Simulation summary

Compound & Space group & Case & Functional & Remark & Result \\
\hline
titanium niobium tungsten nitride (Ti$_{3}$Nb$_{2}$W$_{2}$N$_{7}$) & P3m1, #156 & substitutional hafnium on the tungsten site ($\mathrm{Hf_{W}}$) (site 2 of 2), 25% Hf-doped & r2SCAN & - & density of states within about 0.4 eV of the Fermi energy 0.428 states/eV per atom \\
In$_{3}$SbSe$_{2}$ & I4/mmm, #139 & neutral vacant antimony site ($\mathrm{Va_{Sb}}$), 30 atoms per supercell & LDA & - & density of states within about 0.4 eV of the Fermi energy 0.309 states/eV per atom \\
orthorhombic SiAs2 & Pbam & sheet, 3 layers & HSE06+D3 & - & ionization energy 5.5 eV \\
Ca2MgS3 & P-3m1 & Sb substituting for Mg, 1 in 4 & PBEsol+D3(BJ) & doubtful: it includes the strain energy of another functional's geometry & energy of substitution 4.2 eV \\
lanthanum gold gallium silicide (La$_{2}$Au$_{4}$Ga$_{3}$Si) & C222, #21 & substitutional indium on the gold site ($\mathrm{In_{Au}}$) (site 1 of 3), 1-in-12 replacement & PBEsol & doubtful: it relaxed to a cell whose proportions differ from the given one's by over 8% & density of states within about 0.4 eV of the Fermi energy 0.460 states/eV per atom \\
gersdorffite (NiAsS) & P2$_{1}$3, #198 & neutral sulfur on the nickel site ($\mathrm{S_{Ni}}$), 24 atoms per supercell & r2SCAN & - & avg. 1NN radial relaxation around the defect (+ outward, − inward) 0.185 Å; largest displacement magnitude among host-lattice atoms 0.201 Å \\
Sc$_{2}$RuAl$_{3}$ intermetallic & P6$_{3}$/mmc, #194 & substitutional cadmium on the aluminum site ($\mathrm{Cd_{Al}}$), 16.7% Cd-doped & vdW-DF-cx & doubtful: the average over energy may be far from the value at the Fermi level itself, and can even change the other way & density of states within about 0.4 eV of the Fermi energy 0.667 states/eV per atom \\
Ti6Pb2O & P-3m1 & (10-10) surface, 20.6 Å film & HSE06 & - & density of states within about 0.2 eV of the Fermi energy 0.611 states/eV per atom \\
WAu & Pm-3m & - & r2SCAN & - & atomic volume 17 Å³/atom \\
Ta3B4 & Immm & Nb substituting for Ta (12-fold site), 1 in 15 & PBEsol & - & density of states within about 0.4 eV of the Fermi energy 0.271 states/eV per atom \\
gold copper germanide (Au$_{3}$Cu$_{2}$Ge) & P4/mmm, #123 & - & HSE06 & - & calculated energy gap 0.0 eV \\
Nb$_{3}$W$_{4}$Mo$_{4}$ intermetallic & C2/m, #12 & (100) face, film 14.3 angstroms in thickness & r2SCAN & - & density of states within about 0.2 eV of the Fermi energy 0.556 states/eV per atom \\
calcium vanadium boride (CaVB$_{4}$) & P6/mmm, #191 & (11-20) face, film 7.6 angstroms in thickness & PBEsol & - & E$_{vac}$ − E$_{F}$ 3.5 eV \\
In$_{3}$Ga$_{3}$P$_{2}$Sb$_{3}$As & P1, #1 & - & MACE-MPA-0+D3(BJ) (machine-learned potential) & - & Hill-averaged shear modulus G$_{H}$ 24.31 GPa; polycrystalline Young's modulus (Hill) 64.03 GPa; maximum zone-centre phonon frequency ω$_{max}$ of the modelled cell 315.8 1/cm; energy of mixing ΔE$_{mix}$ (reference states: In$_{3}$Ga$_{3}$P$_{2}$Sb$_{4}$ and In$_{3}$Ga$_{3}$P$_{2}$As$_{4}$, both in space group C222) 5.423 meV atom⁻¹; Hill-averaged Poisson ratio 0.317; calculated Vickers hardness (empirical relation) 3.671 GPa \\
AgGa$_{3}$As$_{2}$Se$_{2}$ & P-4m2, #115 & - & SCAN+rVV10 & - & calculated largest eigenvalue gap in the neighborhood of the Fermi level 0.234 eV; calculated gap between the highest occupied and lowest unoccupied levels 0.234 eV \\
orthorhombic FeSi$_{2}$ & - & substitutional lithium on the iron site ($\mathrm{Li_{Fe}}$) (site 1 of 2), 1-in-8 replacement & LDA & doubtful: it includes the strain energy of another functional's geometry & energy of substitution 3.6 eV \\